RuOF on N/Ru(0001) at an N precoverage of 5.9 atoms/nm², surface cell area 1.02 nm²; rev-vdW-DF2; d_min(Ru_ads-Ru_surf) 2.44 Å; shortest O–Ru bond length between adsorbate and surface 2.00 Å; Ru–F bond length in the adsorbate 1.85 Å; Ru–O bond length in the adsorbate 1.78 Å